DFT results

[HSE06 + spin-orbit coupling] junction between GaSb0.625As0.375 and In0.25Al0.125Ga0.625As grown on GaAs0.625Sb0.375(001): electron barrier from the first layer into the second = -0.342 eV, hole barrier from the first layer into the second = 0.608 eV, theoretical first layer's gap = 0.682 eV, theoretical second layer's gap = 0.947 eV